Computed values

rhombohedral ordered Ba0.5Sr0.5SnF6 (R-3m, No. 166) / hybrid DFT (HSE06) / onset of strong absorption (10 per μm): 8.417 eV / reflectance at 589 nm: 3.284 % / refractive index at 589 nm: 1.443 / extinction coefficient at 589 nm: 0.000 / refractive index at 193 nm: 1.537 / extinction coefficient at 193 nm: 0.000